DFT-r2SCAN gives IrO$_2$F$_2$ (Fdd2, #43) a spin polarisation of a current along its best direction of 45 %, a largest altermagnetic splitting of 0.31 eV, a mean altermagnetic splitting of 0.077 eV and a lead of the best altermagnetic order over the best other of 2.4 meV per magnetic atom.

DFT-r2SCAN gives KCeGa$_8$ (Cmmm, #65) a largest atomic moment of 1.07 μB, a magnetisation of 0.00 T, a size of the spin polarisation at Fermi level of 0.0 % and a lead of parallel spins over the best other order of -23 meV per magnetic atom.

r2SCAN+rVV10 predicts that CsCuO2 (Fd-3m) has an energy of formation of -0.93 eV/atom.

DFT-PBE gives V$_2$Ga$_5$ (P4/mbm, #127) a net moment of 0.00 μB/atom.

DFT-r2SCAN gives K$_2$B$_6$H$_6$ (Fm$\bar{3}$m, #225) a net moment of 0.00 μB/atom.

DFT-r2SCAN gives NaInF4 (P1) a density of 5.31 g/cm³ and a cohesive energy of 4.03 eV/atom.

r2SCAN+rVV10 predicts that Rb$_2$OsO$_4$ (I4/mmm, #139) has a calculated band gap of 0.00 eV.

DFT-r2SCAN gives Hf$_2$Ti$_3$Ni$_2$Os$_3$ (Cmcm, #63) an energy of formation of -0.55 eV/atom.

DFT-r2SCAN gives BeAl$_2$C$_2$ (R$\bar{3}$m, #166) a volume of 10.1 Å³/atom.

derived from the RPA on formation and cohesion (on PBEsol's orbitals) predicts that TlCu3S8 (R-3) has a formation energy per S atom by the RPA of -0.19 eV.

DFT-r2SCAN gives SrCdBiH (P3m1, #156) a density of 6.75 g/cm³, an energy above competing phases of 9 meV/atom and a cohesive energy of 2.42 eV/atom.

DFT-r2SCAN predicts that CaCr2O4 (Fd-3m) has an energy of formation of -2.65 eV/atom. As measured, CaCr2O4 (phase not stated) has a formation enthalpy of -1830 kJ/mol, or -2.709 eV/atom (298 K).